{"formula": "monoclinic In2B2PAs3", "sg": "Cm, no. 8", "case": "(010)-oriented surface, 3.7 Å film", "xc": "HSE12s", "calculated Eg^dir [eV]": 1.855}